{"formula": "sinoite (N2OSi2)", "case": "Cr incorporated on the Si sublattice, charge state -1, total spin 3/2, approximate point group C1", "xc": "r2SCAN on HSE06 geometries", "total spin population on the Cr atoms [electrons]": 2.71, "total spin population on the N atoms [electrons]": 0.14, "total spin population on the O atoms [electrons]": 0.08, "total spin population on the Si atoms [electrons]": 0.07}
{"formula": "rutile (O2Ti)", "case": "Cr incorporated on the Ti sublattice, Q = 0, S = 1, ~C2", "xc": "r2SCAN on HSE06 geometries", "total spin population on the Cr atoms [electrons]": 1.97, "total spin population on the O atoms [electrons]": -0.09, "total spin population on the Ti atoms [electrons]": 0.11}
{"formula": "OZn", "case": "Cr incorporated on the Zn sublattice, Q = +1, S = 3/2, point group ~Cs", "xc": "r2SCAN on HSE06 geometries", "total spin population on the Cr atoms [electrons]": 2.73, "total spin population on the O atoms [electrons]": 0.21, "total spin population on the Zn atoms [electrons]": 0.07}